Task: estimate the PBEsol ΔSCF on r²SCAN+rVV10 geometries result for a C atom (bonded to O and 2 C, and to O of the surface) of intact adsorbed acetylacetone (enol) on clean monoclinic HfO$_2$(-111) slab (areal coverage of 0.76 per square nanometer) (remark: its lab check passed, but had no case like this; at best metastable, as a reacted form is lower).
Answer: binding energy E$_b$ of the carbon 1s level with respect to the vacuum level of the surface without adsorbates (calibrated to one measured line) 293.44 eV

Q: What does PBEsol (partly with r²SCAN force constants) + T-matrix and Boltzmann transport give for a gold-for-tin substitution in rutile SnO$_2$ (1E20 defects/cc, defect charge +1, free-carrier scattering off) (remark: the same calculation in r2SCAN missed its lab check on dopants that give free carriers)?
A: The average inverse relaxation time for phonon-defect scattering at 1.5 THz (mass term only) is 0.58 ns⁻¹, the average inverse relaxation time for phonon-defect scattering at 2 THz (mass term only) is 3.1 ns⁻¹, the average inverse relaxation time for phonon-defect scattering at 3 THz (mass term only) is 30 ns⁻¹, the average inverse relaxation time for phonon-defect scattering at 4 THz (mass term only) is 18 ns⁻¹, the average inverse relaxation time for phonon-defect scattering at 6 THz (mass term only) is 11 ns⁻¹ and the average inverse relaxation time for phonon-defect scattering at 8 THz (mass term only) is 19 ns⁻¹.

Q: What does r²SCAN ΔSCF on r²SCAN+rVV10 geometries give for a Cl atom (bonded to Si of the surface; one of 3 alike) of reacted PCl3 (split into P (on Si) and 3 × Cl (on Si)) on bare (100)-oriented silicon surface with asymmetric dimers in a primitive (2×2) pattern (areal coverage of 0.85 per square nanometer) (remark: its lab check passed, but had no case like this; other products may be lower)?
A: The binding energy E$_b$ of the chlorine 2p3/2 level with respect to the vacuum level of the surface without adsorbates (calibrated to one measured line) is 204.03 eV.

Q: What does CCSD(T)//ωB97X-D3(BJ) give for electron-impact ion-pair formation from gas-phase ZnCl(OH) giving Zn(OH)⁺ and Cl⁻ (remark: not checked against measurements)?
A: The thermochemical threshold E$_{th}$(0 K) is 9.64 eV.